Calculated properties

formula & space group & case & method & remark & apparent carrier density from the size of the mean Hall coefficient at 295 K [×10²² cm⁻³] & Hall mobility at 295 K per nm of mean free path [cm²/(V s)] \\
\hline
Heusler CuAuZn$_{2}$ & Fm$\bar{3}$m, #225 & after r2SCAN structural relaxation & LAK + Boltzmann transport with a constant mean free path & the same calculation in r2SCAN missed its lab check; the lattice has imaginary phonons at 295 K in one or more functionals & 12.2 & 0.632 \\
La2NiGa10 & I4/mmm & r2SCAN structure & HSE06 + Boltzmann transport with a constant mean free path & the same calculation in r2SCAN missed its lab check; so anisotropic that a polycrystal's value can lie far from the mean & 0.668 & 3.34 \\
Ba7Al13 & P-3m1 & r2SCAN structure & HSE06 + Boltzmann transport with a constant mean free path & the same calculation in r2SCAN missed its lab check; so anisotropic that a polycrystal's value can lie far from the mean & 1.19 & 1.52 \\
hexagonal Laves phase MgIr$_{2}$ & - & after r2SCAN structural relaxation & LAK + Boltzmann transport with a constant mean free path & the same calculation in r2SCAN missed its lab check & 2.59 & 2.18 \\
C15 Al$_{2}$Sc & Fd$\bar{3}$m, #227 & after r2SCAN structural relaxation & LAK + Boltzmann transport with a constant mean free path & the same calculation in r2SCAN missed its lab check & 2.07 & 2.18 \\
YPtGe & Pnma, #62 & r2SCAN-optimized geometry with lattice parameters b < a < c & LAK + Boltzmann transport with a constant mean free path & the same calculation in r2SCAN missed its lab check; so anisotropic that a polycrystal's value can lie far from the mean & 2.67 & 1.33 \\
CaHg2 & P6/mmm & r2SCAN structure & r2SCAN + Boltzmann transport with a constant mean free path & this method missed its lab check & 2.02 & 1.95 \\
BaPb3 & R-3m & r2SCAN structure & r2SCAN with spin–orbit coupling + Boltzmann transport with a constant mean free path & the same calculation in r2SCAN missed its lab check; so anisotropic that a polycrystal's value can lie far from the mean & 1.32 & 1.46 \\
YB$_{6}$ & Pm$\bar{3}$m, #221 & after r2SCAN structural relaxation & r2SCAN + Boltzmann transport with a constant mean free path & this method missed its lab check & 2.73 & 1.48 \\
CaPd$_{2}$Si$_{2}$ & I4/mmm, #139 & after r2SCAN structural relaxation & PBEsol + Boltzmann transport with a constant mean free path & the same calculation in r2SCAN missed its lab check & 14.8 & 0.381 \\
HfOsGe & P$\bar{6}$2m, #189 & after r2SCAN structural relaxation & HSE06 + Boltzmann transport with a constant mean free path & the same calculation in r2SCAN missed its lab check; so anisotropic that a polycrystal's value can lie far from the mean & 0.633 & 5.95 \\
MgZn2-type ZrRe$_{2}$ & - & after r2SCAN structural relaxation & LAK + Boltzmann transport with a constant mean free path & the same calculation in r2SCAN missed its lab check & 10.7 & 0.503 \\
CaNiGeH & P4/nmm, #129 & after r2SCAN structural relaxation & r2SCAN + Boltzmann transport with a constant mean free path & this method missed its lab check; so anisotropic that a polycrystal's value can lie far from the mean & 1.90 & 2.12 \\
Sr3Al2Si2 & Immm & r2SCAN structure, axes a < b < c & r2SCAN + Boltzmann transport with a constant mean free path & this method missed its lab check; so anisotropic that a polycrystal's value can lie far from the mean & 5.12 & 0.281 \\
Nb$_{2}$Be$_{17}$ & R$\bar{3}$m, #166 & after r2SCAN structural relaxation & LAK + Boltzmann transport with a constant mean free path & the same calculation in r2SCAN missed its lab check & 2.08 & 1.97 \\
YPtSi & Pnma, #62 & r2SCAN-optimized geometry with lattice parameters b < a < c & PBEsol + Boltzmann transport with a constant mean free path & the same calculation in r2SCAN missed its lab check; so anisotropic that a polycrystal's value can lie far from the mean & 3.20 & 1.19 \\